Calculated properties

C2H3N5O2 (space group #19) was studied in DFT (LDA) (remark: doubtful), where its hole effective mass (harmonic mean over directions) equals 4.140 mₑ. Na2LiWO3F3 (space group R3) was studied in HLE16 (remark: doubtful), where its hole effective mass (harmonic mean over directions) equals 7.677 mₑ. Ga2SiO5 (space group Pnma) (at 9 GPa) was studied in DFT-r2SCAN, where its hole effective mass (harmonic mean over directions) equals 3.202 mₑ. C12H8AgN5O3 (space group #5) (at 6 GPa) was studied in rVV10, where its hole effective mass (harmonic mean over directions) equals 3.565 mₑ.